Simulation summary

* Zr4Co2B (Fd-3m): DFT-PBE net magnetic moment μ 0.00 μB/atom
* MnB2VO6 (R-3, #148): LAK net magnetic moment μ 0.60 μB/atom
* rhodochrosite (MnCO3) (R-3c, #167), in the ferromagnetic phase: rSCAN net magnetic moment μ 1.00 μB/atom
* TiTa8AlC6 (P-6m2, #187), (0001) biaxial strain, ε_∥ = +2.4%, ε_⊥ = 0: DFT-PBEsol net magnetic moment μ 0.02 μB/atom